First-principles data

AcCd2BiO6 [R3], R3 order with 62% unlike pairs
functional: DFT-PBEsol
energy measured from that of the R3 ordering with an unlike-pair fraction of 71%: 0.459 meV/atom

LaIrPtSi$_2$ [P4/nmm]
functional: SevenNet-l3i5 (machine-learned potential)
formation energy per atom: -1.1 eV/atom

Fe$_6$Co$_2$Pt$_3$Ni [Amm2], under biaxial strain of +1.5% in the (100) plane
functional: SevenNet-l3i5 (machine-learned potential)
strain energy per atom: 3.674 meV/atom
mean in-plane stress (negative in compression): 2.883 GPa

MgTi$_4$N$_5$ [Immm]
functional: DFT-PBEsol
min. optical phonon freq. at Γ (imag. as negative): 166.0 cm^-1

C$_4$Cl$_4$S$_3$ [P$\bar{1}$], P = 2 GPa
functional: rVV10
computed smallest valence-to-conduction band gap at the same k-point: 1.453 eV

Cd6ZnTe7 [R3m]
functional: DFT-HSE06
computed smallest valence-to-conduction band gap at the same k-point: 1.507 eV

PbHfSiO5 [C2/c], -0.75% biaxial strain in the (100) plane
functional: DFT-HSE06
computed band gap: 4.7 eV

CoPd$_2$Ni$_2$ [I4mm]
functional: EAM (force field)
K$_0$: 160 GPa

Hg$_3$BeTe$_4$ [R3m]
functional: DFT-r2SCAN
unit cell dimension a: 4.487 angstrom
unit-cell parameter c: 44.41 angstrom
D$_{calc}$: 7.213 g/cm³
average nearest-neighbour interatomic distance: 2.691 angstrom

Fe$_3$Co$_4$Ga [P4/mmm]
functional: DFT-r2SCAN
net magnetization: 1.9 Bohr magnetons per atom

TiPd$_2$CoSi$_4$ [Pm]
functional: PET-OMat-S (machine-learned potential)
formation energy per atom: -0.4 eV/atom

SrPtH4 [Immm], +3.38% shear strain between [001] and [100]
functional: HISS
computed smallest valence-to-conduction band gap at the same k-point: 3.313 eV
hole effective mass (harmonic mean over directions): 0.573 mₑ
strain energy per atom: 0.504 meV/atom
shear stress τ: 0.389 GPa